Relaxed structures from a DFT study of B on C's site next to interstitial C in C (Fd-3m)

They can include metastable forms, forms that only their symmetry keeps from distorting, and reference structures, such as a clean host or a free molecule. Many lattices were held, and may come from another functional. Learned potentials proposed many of the starting structures, and made any amorphous part.

A supercell with the defect (1 B and 96 C atoms, net moment 1 μB), relaxed in r2SCAN:
97
Lattice="-7.1196 3.5598 3.5598 -7.1196 -5.3397 1.7799 0 1.7799 8.8994" pbc="T T T"
C -2.221 -0.438 1.344
C -4.002 -2.177 1.377
C -4.894 -3.106 2.233
C -4.908 0.422 2.234
C -1.338 0.443 2.223
C -3.117 -1.317 2.252
C -7.544 -4.029 3.099
C -5.785 -2.229 3.124
C -4.004 -0.45 3.132
C -7.541 -0.413 3.122
C -5.771 1.341 3.115
C -2.231 1.322 3.121
C -10.276 -3.161 4.04
C -6.685 -3.12 3.995
C -8.446 -1.278 4.015
C -4.893 -1.346 4.023
C -3.118 0.439 4.006
C -6.661 0.456 4.012
C -4.893 2.228 4.002
C -8.439 2.251 4.016
C -11.119 -2.222 4.893
C -7.563 -2.214 4.891
C -9.339 -0.412 4.913
C -5.777 -0.447 4.901
C -2.221 -0.431 4.887
C -7.558 1.341 4.901
C -4.001 1.326 4.877
C -5.782 3.105 4.885
C -8.459 -3.108 5.776
C -13.775 -1.343 5.778
C -10.233 -1.327 5.783
C -6.668 -1.339 5.791
C -3.108 -1.289 5.783
C -8.454 0.455 5.801
C -4.9 0.45 5.78
C -1.326 0.457 5.776
C -6.68 2.225 5.785
C -3.12 2.197 5.751
C -7.563 -3.997 6.663
C -9.345 -2.225 6.667
C -5.767 -2.234 6.687
C -11.126 -0.447 6.675
C -7.566 -0.448 6.683
C -4.005 -0.414 6.672
C -9.346 1.338 6.689
C -5.798 1.325 6.669
C -2.216 1.331 6.658
C -7.575 3.109 6.671
C -12.023 -1.351 7.547
C -4.916 2.195 7.549
C -6.669 -3.112 7.56
C -8.46 -1.337 7.57
C -4.909 -1.277 7.571
C -10.239 0.437 7.575
C -6.695 0.447 7.57
C -3.11 0.463 7.566
C -8.467 2.223 7.571
C -6.696 3.991 7.557
C -11.136 -2.291 8.394
C -12.921 -0.457 8.438
C -5.842 3.052 8.444
C -7.559 -2.226 8.451
C -9.371 -0.461 8.466
C -5.798 -0.423 8.455
C -11.111 1.315 8.479
C -7.591 1.322 8.464
C -4.01 1.333 8.454
C -8.447 -3.135 9.329
C -10.27 -1.453 9.261
C -6.672 -1.329 9.338
C -12.028 0.399 9.34
C -6.704 2.2 9.345
C -3.119 2.21 9.344
C -8.478 0.445 9.376
C -4.904 0.457 9.355
C -11.265 -0.702 10.109
C -9.333 -2.275 10.204
C -5.772 -2.218 10.228
C -7.561 -0.456 10.237
C -5.798 1.326 10.241
C -9.244 1.512 10.248
C -4.033 3.07 10.244
C -7.52 3.163 10.232
C -10.328 -0.232 10.962
C -12.101 -1.445 11.102
C -8.408 -1.398 11.083
C -6.679 0.442 11.132
C -8.374 2.33 11.135
C -6.641 4.03 11.121
C -10.126 0.975 11.237
B -9.294 -0.545 12.046
C -12.881 -0.438 11.993
C -9.317 3.173 12.035
C -7.542 4.901 12.008
C -11.126 1.518 12.096
C -11.982 0.467 12.888
C -10.228 2.326 12.978

A supercell with the defect (1 B and 96 C atoms, net moment 1 μB), relaxed in HSE06:
97
Lattice="-7.1196 3.5598 3.5598 -7.1196 -5.3397 1.7799 0 1.7799 8.8994" pbc="T T T"
C -2.222 -0.438 1.344
C -4.003 -2.178 1.376
C -4.894 -3.107 2.233
C -4.908 0.423 2.234
C -1.338 0.444 2.223
C -3.117 -1.317 2.252
C -7.545 -4.029 3.099
C -5.785 -2.228 3.124
C -7.54 -0.412 3.122
C -4.004 -0.45 3.133
C -5.771 1.341 3.115
C -2.232 1.323 3.12
C -10.277 -3.16 4.038
C -6.686 -3.12 3.995
C -8.444 -1.276 4.017
C -4.893 -1.346 4.024
C -3.117 0.439 4.006
C -6.659 0.457 4.012
C -4.893 2.228 4.002
C -8.44 2.25 4.016
C -11.12 -2.222 4.894
C -7.564 -2.213 4.891
C -9.339 -0.411 4.913
C -5.777 -0.447 4.902
C -2.221 -0.431 4.888
C -7.559 1.341 4.901
C -4.001 1.325 4.877
C -5.782 3.105 4.885
C -8.46 -3.108 5.775
C -13.775 -1.344 5.778
C -10.233 -1.327 5.783
C -6.668 -1.339 5.792
C -3.107 -1.291 5.786
C -4.9 0.45 5.78
C -8.454 0.456 5.801
C -1.326 0.457 5.776
C -6.68 2.225 5.785
C -3.119 2.197 5.751
C -7.563 -3.997 6.663
C -9.345 -2.225 6.667
C -5.768 -2.234 6.686
C -11.126 -0.447 6.675
C -7.567 -0.448 6.683
C -4.005 -0.415 6.673
C -9.346 1.338 6.69
C -5.798 1.324 6.67
C -2.217 1.331 6.658
C -7.575 3.109 6.671
C -12.023 -1.351 7.547
C -4.916 2.195 7.55
C -6.669 -3.112 7.561
C -8.46 -1.337 7.57
C -4.909 -1.279 7.571
C -10.239 0.437 7.575
C -6.695 0.447 7.571
C -3.11 0.463 7.566
C -8.466 2.223 7.571
C -6.696 3.991 7.557
C -11.137 -2.292 8.394
C -12.923 -0.457 8.437
C -5.842 3.052 8.444
C -7.56 -2.226 8.451
C -9.372 -0.461 8.466
C -5.798 -0.423 8.455
C -11.111 1.315 8.48
C -7.591 1.323 8.464
C -4.01 1.333 8.454
C -8.447 -3.135 9.328
C -10.27 -1.454 9.26
C -6.672 -1.329 9.338
C -12.031 0.4 9.339
C -6.703 2.201 9.346
C -3.12 2.21 9.344
C -8.477 0.446 9.377
C -4.904 0.456 9.354
C -11.272 -0.703 10.107
C -9.335 -2.274 10.204
C -5.772 -2.219 10.228
C -7.56 -0.456 10.237
C -5.798 1.326 10.241
C -9.24 1.512 10.25
C -4.032 3.072 10.243
C -7.519 3.164 10.232
C -10.315 -0.23 10.937
C -12.101 -1.444 11.105
C -8.407 -1.4 11.082
C -6.679 0.442 11.133
C -8.372 2.331 11.136
C -6.641 4.03 11.121
C -10.122 0.971 11.244
B -9.292 -0.541 12.046
C -12.882 -0.438 11.994
C -9.318 3.171 12.035
C -7.543 4.901 12.009
C -11.129 1.515 12.097
C -11.983 0.467 12.889
C -10.228 2.324 12.977

A supercell with the defect (1 B and 96 C atoms, net moment 1 μB), relaxed in PBEsol:
97
Lattice="-7.1196 3.5598 3.5598 -7.1196 -5.3397 1.7799 0 1.7799 8.8994" pbc="T T T"
C -2.221 -0.438 1.344
C -4.004 -2.177 1.376
C -4.894 -3.106 2.233
C -4.909 0.422 2.234
C -1.337 0.444 2.223
C -3.117 -1.317 2.252
C -7.543 -4.03 3.099
C -5.785 -2.228 3.124
C -7.54 -0.412 3.122
C -4.004 -0.45 3.133
C -5.771 1.341 3.115
C -2.23 1.325 3.118
C -10.28 -3.16 4.037
C -6.685 -3.12 3.996
C -8.443 -1.275 4.018
C -4.893 -1.346 4.024
C -3.118 0.439 4.005
C -6.66 0.457 4.012
C -4.893 2.228 4.002
C -8.44 2.25 4.016
C -11.12 -2.22 4.892
C -7.563 -2.213 4.891
C -9.34 -0.411 4.913
C -5.778 -0.447 4.902
C -2.22 -0.431 4.888
C -7.559 1.341 4.901
C -4.001 1.325 4.877
C -5.782 3.105 4.885
C -8.459 -3.107 5.775
C -13.774 -1.344 5.778
C -10.233 -1.327 5.783
C -6.669 -1.338 5.792
C -3.108 -1.292 5.785
C -4.9 0.45 5.78
C -8.454 0.456 5.801
C -1.326 0.457 5.776
C -6.68 2.225 5.785
C -3.119 2.197 5.751
C -7.563 -3.997 6.663
C -9.345 -2.224 6.666
C -5.768 -2.233 6.686
C -11.126 -0.446 6.675
C -7.567 -0.447 6.683
C -4.005 -0.415 6.672
C -9.346 1.338 6.689
C -5.798 1.324 6.669
C -2.217 1.331 6.658
C -7.575 3.109 6.671
C -12.023 -1.351 7.548
C -4.916 2.196 7.55
C -6.669 -3.112 7.56
C -8.461 -1.337 7.57
C -4.911 -1.278 7.57
C -10.239 0.438 7.575
C -6.696 0.448 7.571
C -3.111 0.462 7.566
C -8.467 2.223 7.571
C -6.696 3.991 7.557
C -11.138 -2.292 8.394
C -12.922 -0.457 8.438
C -5.843 3.052 8.443
C -7.56 -2.226 8.451
C -9.371 -0.461 8.467
C -5.799 -0.422 8.454
C -11.111 1.315 8.481
C -7.592 1.322 8.464
C -4.01 1.333 8.453
C -8.447 -3.136 9.328
C -10.269 -1.452 9.261
C -6.672 -1.329 9.337
C -12.03 0.402 9.341
C -6.705 2.2 9.346
C -3.12 2.211 9.344
C -8.479 0.444 9.377
C -4.905 0.457 9.354
C -11.274 -0.699 10.109
C -9.333 -2.275 10.204
C -5.772 -2.219 10.228
C -7.559 -0.456 10.236
C -5.799 1.326 10.241
C -9.24 1.51 10.249
C -4.033 3.071 10.243
C -7.519 3.165 10.231
C -10.311 -0.243 10.947
C -12.103 -1.444 11.107
C -8.403 -1.402 11.08
C -6.679 0.442 11.133
C -8.372 2.331 11.136
C -6.64 4.031 11.121
C -10.117 0.969 11.251
B -9.288 -0.54 12.042
C -12.882 -0.437 11.994
C -9.318 3.171 12.034
C -7.543 4.9 12.009
C -11.134 1.515 12.095
C -11.984 0.467 12.888
C -10.228 2.324 12.976

A supercell with the defect (1 B and 96 C atoms, net moment 1 μB), relaxed in RPBE:
97
Lattice="-7.1196 3.5598 3.5598 -7.1196 -5.3397 1.7799 0 1.7799 8.8994" pbc="T T T"
C -2.221 -0.438 1.344
C -4.004 -2.178 1.376
C -4.894 -3.107 2.233
C -4.908 0.422 2.234
C -1.337 0.444 2.223
C -3.117 -1.317 2.252
C -7.543 -4.03 3.1
C -5.785 -2.228 3.124
C -7.54 -0.413 3.122
C -4.004 -0.45 3.133
C -5.771 1.341 3.115
C -2.23 1.324 3.119
C -10.278 -3.159 4.037
C -6.685 -3.12 3.996
C -8.444 -1.277 4.017
C -4.893 -1.346 4.024
C -3.118 0.439 4.005
C -6.66 0.457 4.012
C -4.893 2.228 4.002
C -8.44 2.25 4.017
C -11.119 -2.22 4.892
C -7.563 -2.213 4.891
C -9.34 -0.412 4.912
C -5.778 -0.447 4.901
C -2.22 -0.431 4.888
C -7.559 1.341 4.901
C -4.002 1.325 4.877
C -5.782 3.105 4.885
C -8.459 -3.107 5.775
C -13.774 -1.344 5.778
C -10.233 -1.327 5.782
C -6.669 -1.339 5.792
C -3.108 -1.292 5.785
C -4.9 0.45 5.78
C -8.454 0.456 5.801
C -1.326 0.457 5.776
C -6.68 2.225 5.785
C -3.119 2.197 5.751
C -7.563 -3.997 6.663
C -9.345 -2.224 6.666
C -5.768 -2.233 6.686
C -11.126 -0.446 6.675
C -7.567 -0.448 6.682
C -4.005 -0.415 6.672
C -9.346 1.338 6.689
C -5.798 1.325 6.669
C -2.217 1.331 6.658
C -7.575 3.109 6.671
C -12.023 -1.35 7.548
C -4.916 2.196 7.55
C -6.669 -3.112 7.56
C -8.461 -1.337 7.57
C -4.912 -1.278 7.57
C -10.239 0.438 7.575
C -6.696 0.448 7.57
C -3.111 0.462 7.566
C -8.466 2.223 7.571
C -6.695 3.991 7.557
C -11.138 -2.292 8.394
C -12.922 -0.457 8.438
C -5.843 3.052 8.443
C -7.56 -2.226 8.451
C -9.371 -0.461 8.467
C -5.8 -0.422 8.454
C -11.111 1.316 8.48
C -7.592 1.322 8.464
C -4.01 1.333 8.454
C -8.447 -3.135 9.328
C -10.269 -1.452 9.261
C -6.672 -1.329 9.338
C -12.03 0.402 9.341
C -6.704 2.2 9.346
C -3.12 2.211 9.344
C -8.478 0.444 9.377
C -4.905 0.457 9.354
C -11.273 -0.699 10.109
C -9.333 -2.274 10.205
C -5.772 -2.219 10.228
C -7.56 -0.456 10.237
C -5.799 1.326 10.241
C -9.241 1.51 10.248
C -4.032 3.072 10.243
C -7.519 3.164 10.231
C -10.307 -0.242 10.945
C -12.102 -1.444 11.107
C -8.404 -1.401 11.082
C -6.679 0.442 11.133
C -8.372 2.331 11.136
C -6.64 4.031 11.121
C -10.119 0.97 11.248
B -9.288 -0.542 12.045
C -12.882 -0.437 11.994
C -9.318 3.171 12.034
C -7.543 4.9 12.009
C -11.134 1.514 12.095
C -11.984 0.467 12.888
C -10.228 2.324 12.976
